Computed values

| compound | symmetry | functional | energy offset between the first and second valence bands [eV] |
|---|---|---|---|
| monoclinic silver gold fluoride Ag5AuF4 | No. 8 | r2SCAN | 0.28 |
| monoclinic Ba6Rh2PBr3 | No. 12 | r²SCAN+rVV10 | 0.31 |
| orthorhombic sodium strontium chloride Na5SrCl7 | No. 63 | r2SCAN | 0.00 |
| orthorhombic strontium magnesium chromium nitride Sr2MgCrN4 | No. 59 | r2SCAN | 0.17 |
| trigonal CaSi(PO4)2 | No. 147 | r2SCAN | 0.00 |
| Tl3BiSc2S6 | C2/m | r2SCAN | 0.88 |
| monoclinic Na3HBrCl | No. 11 | r²SCAN+rVV10 | 0.64 |
| triclinic Pd(AsF6)2 | No. 2 | r²SCAN+rVV10 | 0.67 |
| rhombohedral francium promethium selenide FrPmSe2 | No. 166 | r²SCAN+rVV10 | 0.00 |
| NaMgBeF5 | C2/c | r2SCAN | 0.00 |
| NaCaBi | P-62m | r²SCAN+rVV10 | 0.16 |
| monoclinic zinc aluminum sulfide | No. 6 | r2SCAN | 0.98 |